Q: What does RPBE on rescaled rev-vdW-DF2 geometries give for Ru(10-10) covered with a layer of atomic F (10.1 × 10¹⁴ F atoms/cm²) (remark: the same calculation in rev-vdW-DF2 missed its lab check on pure metals)?
A: The mean adsorption energy per F atom, F taken from gaseous HF minus ½ H2, negative if exothermic is -0.09 eV.